r2SCAN run on Al3P2As [No. 44], neutral Al monovacancy (next to 2 As and 2 P), supercell size: 30 atoms finished: calculated width of the largest electronic gap close to EF = 1.405 eV, calculated E_LUMO − E_HOMO = 0.000 eV